DD-RSH-CAM predicts that Na on Al's site in alpha-AlF3 in R-3c (remark: this charge state isn't settled) has a r_min(Na–F), charge state q = 0 of 2.02 Å, a sodium displacement from the lattice site in the 0 charge state of 0.00 Å, a r_min(Na–F), charge state q = -1 of 1.95 Å, a sodium displacement from the lattice site in the -1 charge state of 0.26 Å, a r_min(Na–F), charge state q = -2 of 2.04 Å and a sodium displacement from the lattice site in the -2 charge state of 0.00 Å.